Computed values

With r²SCAN, we obtain for an In atom (neighbours O at 2.09, 2.11, 2.16, 2.18, 2.22 and 2.29 Å; nearest metal Ga at 2.88 Å; 4.66 Å from the defect) at an O vacancy with one H 2.5 Å away (charge 0; as H on metal; the missing O was bonded to 1 In and 3 Ga; the metals nearest to the vacant site are Ga at 1.8 Å, Ga at 2.0 Å, Ga at 2.3 Å, In at 2.6 Å and Ga at 3.2 Å) in indium gallium oxide (amorphous, 1 In per 2 Ga) (remark: not checked against measurements; a learned potential made the glass; this method's Ga and In couplings were 30 to 70% too small in two measured radicals; the isotropic part lacks core polarization; this form is never the stable one in HSE06) an isotropic ¹¹⁵In hyperfine coupling of 62.5 MHz, a principal ¹¹⁵In hyperfine value (smallest in size) of 61.4 MHz, a principal ¹¹⁵In hyperfine value (middle in size) of 61.7 MHz and a principal ¹¹⁵In hyperfine value (largest in size) of 64.5 MHz.

Calculations on an In atom (neighbours O at 2.03, 2.05, 2.07 and 2.07 Å; nearest metal Ga at 3.15 Å; 4.77 Å from the defect) at an O vacancy (charge +1; the missing O was bonded to 3 Ga; nearest metals Ga at 1.8 Å, Ga at 2.1 Å, Ga at 3.0 Å, Zn at 3.1 Å and Ga at 3.5 Å) in amorphous indium gallium zinc oxide with an atomic ratio of In:Ga:Zn = 1:4:1 with HSE06 on r2SCAN geometries (remark: not checked against measurements; a learned potential made the glass; this method's Ga and In couplings were 30 to 70% too small in two measured radicals; the isotropic part lacks core polarization; this form is never the stable one in HSE06) yield an isotropic ¹¹⁵In hyperfine coupling of 168 MHz, a principal ¹¹⁵In hyperfine value (smallest in size) of 165 MHz, a principal ¹¹⁵In hyperfine value (middle in size) of 165 MHz and a principal ¹¹⁵In hyperfine value (largest in size) of 175 MHz.

Calculations on an In atom (neighbours O at 2.02, 2.15, 2.15 and 2.61 Å; nearest metal Ga at 2.94 Å; 2.02 Å from the defect) with the most spin in its sphere at an O vacancy with one H 2.4 Å away (charge 0; as H on metal; the missing O was bonded to 2 In, 1 Ga and 1 Zn; the metals nearest to the vacant site are In at 2.0 Å, In at 2.1 Å, Ga at 2.2 Å, Zn at 2.5 Å and Zn at 3.6 Å) in amorphous In-Ga-Zn oxide (In:Ga:Zn = 1:3:2) with r²SCAN (remark: not checked against measurements; a learned potential made the glass; this method's Ga and In couplings were 30 to 70% too small in two measured radicals; the isotropic part lacks core polarization; this form is never the stable one in HSE06) yield an isotropic ¹¹⁵In hyperfine coupling of 4551 MHz, a principal ¹¹⁵In hyperfine value (smallest in size) of 4460 MHz, a principal ¹¹⁵In hyperfine value (middle in size) of 4464 MHz and a principal ¹¹⁵In hyperfine value (largest in size) of 4727 MHz.

With LAK on r2SCAN geometries, we obtain for an In atom (neighbours O at 2.02, 2.08, 2.08 and 2.09 Å; nearest metal Ga at 3.17 Å; 6.15 Å from the defect) at an O vacancy holding one H (charge 0; as H on metal; the missing O was bonded to 2 In and 1 Ga; nearest metals Ga at 1.6 Å, In at 1.7 Å, Ga at 3.3 Å, In at 3.4 Å and Zn at 3.5 Å) in amorphous indium gallium zinc oxide with an atomic ratio of In:Ga:Zn = 2:1:2 (remark: not checked against measurements; a learned potential made the glass; it may ionize in a larger cell; the isotropic part lacks core polarization; this form is never the stable one in HSE06) an isotropic ¹¹⁵In hyperfine coupling of 26.7 MHz, a principal ¹¹⁵In hyperfine value (smallest in size) of 25.9 MHz, a principal ¹¹⁵In hyperfine value (middle in size) of 25.9 MHz and a principal ¹¹⁵In hyperfine value (largest in size) of 28.2 MHz.

Calculations on the metal with the most spin at an O vacancy holding one H (charge 0; with one electron trapped on metals) in amorphous In-Ga oxide (In:Ga = 2:1) with r²SCAN (remark: not checked against measurements; a learned potential made the glass; this method's Ga and In couplings were 30 to 70% too small in two measured radicals; the isotropic part lacks core polarization; such forms are almost never the stable ones; most sites may ionize in a larger cell; some sites aren't minima in HSE06; some sites have a separate and much higher structure than the next lower charge's) yield an isotropic ¹¹⁵In hyperfine coupling (mean over 5 sites where that is In) of 4141 MHz, an isotropic ¹¹⁵In hyperfine coupling (lowest of 5 sites where that is In) of 3063 MHz, an isotropic ¹¹⁵In hyperfine coupling (highest of 5 sites where that is In) of 5378 MHz and a scatter (1σ) of the isotropic ¹¹⁵In hyperfine coupling (over 5 sites where that is In) of 997 MHz.

Calculations on an In atom (neighbours O at 2.09, 2.12, 2.14 and 2.20 Å; nearest metal Zn at 3.14 Å; 1.98 Å from the defect) at an O vacancy holding one H (charge 0; as H on metal; the missing O was bonded to 2 In and 1 Zn; nearest metals In at 2.0 Å, In at 2.0 Å, Zn at 2.2 Å, Ga at 2.9 Å and Ga at 3.0 Å) in amorphous InGaZnO4 with r²SCAN (remark: not checked against measurements; a learned potential made the glass; it may ionize in a larger cell; this method's Ga and In couplings were 30 to 70% too small in two measured radicals; the isotropic part lacks core polarization; this form is never the stable one in HSE06) yield an isotropic ¹¹⁵In hyperfine coupling of 1386 MHz, a principal ¹¹⁵In hyperfine value (smallest in size) of 1344 MHz, a principal ¹¹⁵In hyperfine value (middle in size) of 1351 MHz and a principal ¹¹⁵In hyperfine value (largest in size) of 1462 MHz.

With r²SCAN, we obtain for an In atom (neighbours O at 2.10, 2.10, 2.11, 2.16 and 2.45 Å; nearest metal In at 3.09 Å; 4.9 Å from the defect) at an O vacancy holding one H (charge 0; as H on metal; the missing O was bonded to 1 Ga and 2 Zn; nearest metals Zn at 1.6 Å, Zn at 2.0 Å, Ga at 2.3 Å, In at 3.1 Å and Ga at 3.4 Å) in amorphous In-Ga-Zn oxide (In:Ga:Zn = 5:1:3) (remark: not checked against measurements; a learned potential made the glass; it may ionize in a larger cell; this method's Ga and In couplings were 30 to 70% too small in two measured radicals; the isotropic part lacks core polarization; this form is never the stable one in HSE06) an isotropic ¹¹⁵In hyperfine coupling of 199 MHz, a principal ¹¹⁵In hyperfine value (smallest in size) of 191 MHz, a principal ¹¹⁵In hyperfine value (middle in size) of 193 MHz and a principal ¹¹⁵In hyperfine value (largest in size) of 214 MHz.

Calculations on an In atom (neighbours O at 2.10, 2.16, 2.19, 2.20 and 2.23 Å; nearest metal Zn at 2.95 Å; 2.63 Å from the defect) at an O vacancy with one H 3.9 Å away (charge 0; as H on metal; the missing O was bonded to 1 In and 3 Zn; the metals nearest to the vacant site are In at 1.9 Å, Zn at 1.9 Å, In at 2.4 Å, In at 2.6 Å and Zn at 3.2 Å) in amorphous In-Zn oxide (In:Zn = 1:2) with r²SCAN (remark: not checked against measurements; a learned potential made the glass; it may ionize in a larger cell; this method's Ga and In couplings were 30 to 70% too small in two measured radicals; the isotropic part lacks core polarization; this form is never the stable one in HSE06) yield an isotropic ¹¹⁵In hyperfine coupling of 48.0 MHz, a principal ¹¹⁵In hyperfine value (smallest in size) of 45.0 MHz, a principal ¹¹⁵In hyperfine value (middle in size) of 45.5 MHz and a principal ¹¹⁵In hyperfine value (largest in size) of 53.6 MHz.

Calculations on an In atom (neighbours O at 2.01, 2.05, 2.09 and 2.09 Å; nearest metal In at 3.27 Å; 6.77 Å from the defect) at an O vacancy holding one H (charge 0; as H on metal; the missing O was bonded to 2 In and 1 Ga; nearest metals Ga at 2.1 Å, In at 2.4 Å, In at 2.8 Å, In at 3.2 Å and In at 3.5 Å) in amorphous indium gallium zinc oxide with an atomic ratio of In:Ga:Zn = 10:1:1 with HSE06 on r2SCAN geometries (remark: not checked against measurements; a learned potential made the glass; it may ionize in a larger cell; this method's Ga and In couplings were 30 to 70% too small in two measured radicals; the isotropic part lacks core polarization; this form is never the stable one in HSE06) yield an isotropic ¹¹⁵In hyperfine coupling of 159 MHz, a principal ¹¹⁵In hyperfine value (smallest in size) of 154 MHz, a principal ¹¹⁵In hyperfine value (middle in size) of 154 MHz and a principal ¹¹⁵In hyperfine value (largest in size) of 168 MHz.

Calculations on an In atom (neighbours O at 2.04, 2.04 and 2.15 Å; nearest metal Zn at 3.13 Å; 2.71 Å from the defect) with the most spin in its sphere at an O vacancy holding one H (charge 0; as H on metal; the missing O was bonded to 4 In; nearest metals In at 1.8 Å, In at 2.4 Å, In at 2.7 Å, In at 2.7 Å and Zn at 3.4 Å) in indium zinc oxide (amorphous, 5 In per 1 Zn) with LAK on r2SCAN geometries (remark: not checked against measurements; a learned potential made the glass; it may ionize in a larger cell; the isotropic part lacks core polarization; this form is never the stable one in HSE06) yield an isotropic ¹¹⁵In hyperfine coupling of 3630 MHz, a principal ¹¹⁵In hyperfine value (smallest in size) of 3526 MHz, a principal ¹¹⁵In hyperfine value (middle in size) of 3528 MHz and a principal ¹¹⁵In hyperfine value (largest in size) of 3836 MHz.

Calculations on an In atom (neighbours O at 2.08, 2.09, 2.14 and 2.15 Å; nearest metal Ga at 3.04 Å; 1.94 Å from the defect) at an O vacancy with one H 3.3 Å away (charge 0; as H on metal; the missing O was bonded to 1 Ga and 3 Zn; the metals nearest to the vacant site are Ga at 1.7 Å, In at 1.9 Å, Zn at 2.2 Å, Ga at 3.3 Å and In at 3.8 Å) in amorphous indium gallium zinc oxide with an atomic ratio of In:Ga:Zn = 3:2:1 with HSE06 on r2SCAN geometries (remark: not checked against measurements; a learned potential made the glass; this method's Ga and In couplings were 30 to 70% too small in two measured radicals; the isotropic part lacks core polarization; this form is never the stable one in HSE06) yield an isotropic ¹¹⁵In hyperfine coupling of 1673 MHz, a principal ¹¹⁵In hyperfine value (smallest in size) of 1608 MHz, a principal ¹¹⁵In hyperfine value (middle in size) of 1612 MHz and a principal ¹¹⁵In hyperfine value (largest in size) of 1799 MHz.

Calculations on an In atom (neighbours O at 2.12, 2.17, 2.18, 2.21, 2.22 and 2.32 Å; nearest metal In at 3.27 Å; 5.33 Å from the defect) at an O vacancy holding one H (charge 0; as H on metal; the missing O was bonded to 2 In and 1 Ga; nearest metals In at 2.0 Å, Ga at 2.2 Å, Ga at 2.9 Å, In at 3.3 Å and In at 3.6 Å) in indium gallium oxide (amorphous, 3 In per 1 Ga) with LAK on r2SCAN geometries (remark: not checked against measurements; a learned potential made the glass; it may ionize in a larger cell; the isotropic part lacks core polarization; this form is never the stable one in HSE06) yield an isotropic ¹¹⁵In hyperfine coupling of 233 MHz, a principal ¹¹⁵In hyperfine value (smallest in size) of 230 MHz, a principal ¹¹⁵In hyperfine value (middle in size) of 230 MHz and a principal ¹¹⁵In hyperfine value (largest in size) of 240 MHz.

With HSE06 on r2SCAN geometries, we obtain for an In atom (neighbours O at 2.04, 2.12, 2.15, 2.16, 2.21 and 2.61 Å; nearest metal Ga at 3.03 Å; 4.93 Å from the defect) at an O vacancy holding one H (charge 0; as H on metal; the missing O was bonded to 2 Ga and 1 Zn; nearest metals Zn at 1.7 Å, Ga at 1.9 Å, Ga at 1.9 Å, Ga at 3.1 Å and Zn at 3.3 Å) in amorphous indium gallium zinc oxide with an atomic ratio of In:Ga:Zn = 1:2:1 (remark: not checked against measurements; a learned potential made the glass; it may ionize in a larger cell; this method's Ga and In couplings were 30 to 70% too small in two measured radicals; the isotropic part lacks core polarization; this form is never the stable one in HSE06) an isotropic ¹¹⁵In hyperfine coupling of 212 MHz, a principal ¹¹⁵In hyperfine value (smallest in size) of 207 MHz, a principal ¹¹⁵In hyperfine value (middle in size) of 207 MHz and a principal ¹¹⁵In hyperfine value (largest in size) of 220 MHz.

Calculations on an In atom (neighbours O at 2.05, 2.07, 2.18 and 2.29 Å; nearest metal Zn at 3.18 Å; 2.23 Å from the defect) with the most spin in its sphere at an O vacancy with one H 3.4 Å away (charge 0; as H on metal; the missing O was bonded to 2 In and 2 Ga; the metals nearest to the vacant site are In at 2.2 Å, In at 2.3 Å, Zn at 2.4 Å, In at 2.7 Å and Ga at 3.2 Å) in amorphous indium gallium zinc oxide with an atomic ratio of In:Ga:Zn = 2:3:1 with LAK on r2SCAN geometries (remark: not checked against measurements; a learned potential made the glass; the isotropic part lacks core polarization; this form is never the stable one in HSE06) yield an isotropic ¹¹⁵In hyperfine coupling of 2564 MHz, a principal ¹¹⁵In hyperfine value (smallest in size) of 2503 MHz, a principal ¹¹⁵In hyperfine value (middle in size) of 2508 MHz and a principal ¹¹⁵In hyperfine value (largest in size) of 2681 MHz.

Calculations on an In atom (neighbours O at 2.11, 2.12, 2.13, 2.15 and 2.25 Å; nearest metal Zn at 2.99 Å; 2.02 Å from the defect) at an O vacancy with one H 2.4 Å away (charge 0; as H on metal; the missing O was bonded to 2 In and 2 Zn; the metals nearest to the vacant site are In at 1.8 Å, In at 2.0 Å, In at 2.5 Å, Zn at 2.5 Å and Zn at 2.8 Å) in amorphous indium gallium zinc oxide with an atomic ratio of In:Ga:Zn = 5:1:6 with HSE06 on r2SCAN geometries (remark: not checked against measurements; a learned potential made the glass; it may ionize in a larger cell; this method's Ga and In couplings were 30 to 70% too small in two measured radicals; the isotropic part lacks core polarization; this form is never the stable one in HSE06) yield an isotropic ¹¹⁵In hyperfine coupling of 832 MHz, a principal ¹¹⁵In hyperfine value (smallest in size) of 789 MHz, a principal ¹¹⁵In hyperfine value (middle in size) of 792 MHz and a principal ¹¹⁵In hyperfine value (largest in size) of 915 MHz.

With LAK on r2SCAN geometries, we obtain for an In atom (neighbours O at 2.13, 2.13, 2.15, 2.19 and 2.20 Å; nearest metal Zn at 2.96 Å; 5.37 Å from the defect) at an O vacancy with one H 2.0 Å away (charge 0; as H on metal; the missing O was bonded to 4 Zn; the metals nearest to the vacant site are Zn at 1.9 Å, Zn at 1.9 Å, Zn at 2.3 Å, Zn at 2.4 Å and Zn at 3.4 Å) in indium zinc oxide (amorphous, 1 In per 5 Zn) (remark: not checked against measurements; a learned potential made the glass; it may ionize in a larger cell; the isotropic part lacks core polarization; this form is never the stable one in HSE06) an isotropic ¹¹⁵In hyperfine coupling of 48.9 MHz, a principal ¹¹⁵In hyperfine value (smallest in size) of 47.9 MHz, a principal ¹¹⁵In hyperfine value (middle in size) of 48.0 MHz and a principal ¹¹⁵In hyperfine value (largest in size) of 51.0 MHz.

With HSE06 on r2SCAN geometries, we obtain for an In atom (neighbours O at 2.10, 2.10, 2.11, 2.28 and 2.32 Å; nearest metal Zn at 3.11 Å; 4.26 Å from the defect) at an O vacancy holding one H (charge 0; as H on metal; the missing O was bonded to 1 In, 2 Ga and 1 Zn; nearest metals Zn at 1.7 Å, Ga at 1.9 Å, Ga at 2.3 Å, In at 2.7 Å and Ga at 3.2 Å) in amorphous indium gallium zinc oxide with an atomic ratio of In:Ga:Zn = 1:3:6 (remark: not checked against measurements; a learned potential made the glass; it may ionize in a larger cell; this method's Ga and In couplings were 30 to 70% too small in two measured radicals; the isotropic part lacks core polarization; this form is never the stable one in HSE06) an isotropic ¹¹⁵In hyperfine coupling of 299 MHz, a principal ¹¹⁵In hyperfine value (smallest in size) of 295 MHz, a principal ¹¹⁵In hyperfine value (middle in size) of 295 MHz and a principal ¹¹⁵In hyperfine value (largest in size) of 307 MHz.